DFT results

Compound  Space group  System  Method  Result
monoclinic niobium diphosphide (NbP2)  C2/m, monoclinic  +1% (001) biaxial strain  BLYP  volume per atom 17 Å^3/atom
HfTaNbC2  C2  -  HSE06 hybrid DFT  mean density of states in a window of roughly ±0.4 eV centred on EF 0.248 states/eV per atom; largest normal-mode wavenumber at the simulation cell's Brillouin-zone center 720.7 1/cm